Simulation summary

wurtzite BeO, interstitial Pd (Pd_i)
functional: r²SCAN
QTAIM charge of the Pd atom with the defect in the -4 charge state: -2.94 e